LaPt2In2 in P21/m by r²SCAN -> maximum ρλ over the transport axes 80.0 ×10⁻¹⁶ Ω m²
WNiB in Pnma, no. 62 by r²SCAN -> maximum ρλ over the transport axes 16.0 ×10⁻¹⁶ Ω m²
YbZnIn in P6₃/mmc, no. 194 by r²SCAN -> maximum ρλ over the transport axes 15.9 ×10⁻¹⁶ Ω m²
La₅Mg₈Si₈ in C2/m, no. 12 by r²SCAN -> maximum ρλ over the transport axes 147 ×10⁻¹⁶ Ω m²
Ca₂Pd₆As₂P₃ in I4/mmm, no. 139 by r²SCAN -> maximum ρλ over the transport axes 20.9 ×10⁻¹⁶ Ω m²
SrAg₂GeTe₄ in I222, no. 23 by r2SCAN+rVV10 -> maximum ρλ over the transport axes 341 ×10⁻¹⁶ Ω m²
IrCu₂Zn₂ in C2/c, no. 15 by r²SCAN -> maximum ρλ over the transport axes 14.8 ×10⁻¹⁶ Ω m²
Sr4Ti4O11 in Pmm2 by r2SCAN+U -> maximum ρλ over the transport axes 42.9 ×10⁻¹⁶ Ω m², spin polarisation of the current 90 %
Ca₂TaIr₄Ga₃ in P-4m2, no. 115 by r²SCAN -> maximum ρλ over the transport axes 45.6 ×10⁻¹⁶ Ω m²
Ca₂HfTiP₄ in P2/m, no. 10 by r²SCAN -> maximum ρλ over the transport axes 73.1 ×10⁻¹⁶ Ω m²
SrZn₂InGe in I4mm, no. 107 by r²SCAN -> maximum ρλ over the transport axes 45.9 ×10⁻¹⁶ Ω m²
Pt₄AuIn in P2₁/m, no. 11 by r²SCAN -> maximum ρλ over the transport axes 12.8 ×10⁻¹⁶ Ω m²
Sr₂Ca₂Ga₃ in C2/m, no. 12 by r²SCAN -> maximum ρλ over the transport axes 48.8 ×10⁻¹⁶ Ω m²
Mg2IrBi in P4/mmm by r²SCAN -> maximum ρλ over the transport axes 16.0 ×10⁻¹⁶ Ω m²
Zr₄RuRh₃ in I4/mmm, no. 139 by r²SCAN -> maximum ρλ over the transport axes 9.40 ×10⁻¹⁶ Ω m²
Ti₂RhPt in P4/mmm, no. 123 by r²SCAN -> maximum ρλ over the transport axes 10.7 ×10⁻¹⁶ Ω m²